1. CuIn (P4/mmm), started as Cmmm: DFT-PBE density of states within about 0.2 eV of the Fermi energy 0.364 states/eV per atom, energy relative to the P4/mmm phase -0.95 meV atom⁻¹